Computed values

## YBiSe(100) slab in No. 129, 8.4 Å slab
PBEsol results
electron affinity: 4.15 eV

## Ga₄SiO₈(110) slab in No. 12, 8.5 Å slab
PBEsol+D3(BJ) results
electron affinity: 5.11 eV